DFT results

Calculations on Ca2IrAl3 (P6_3/mmc, No. 194) with PBEsol + SOC yield a resistivity temperature coefficient α at 300 K of 0.38 % per K, an electrical resistivity at 77 K of 5.5 micro-ohm cm, a ρ_wire (8 nm, 300 K, best of three axes) of 65 micro-ohm cm, an electronic mean free path λ at T = 300 K weighted by contribution to the current of 5.3 nm, a τ_Drude (300 K) of 12 fs and an electronic thermal conductivity LσT at 300 K (Wiedemann–Franz) of 17 W m⁻¹ K⁻¹.